compound  case  method  result
ordered MoTe0.5S0.5Se  sheet  PBEsol  conduction-band effective mass 1.05 mₑ
CuAl2-type Zr2Rh  Au substituting for Rh (AuRh), substitution level 1/8  r2SCAN  substitution energy 0.44 eV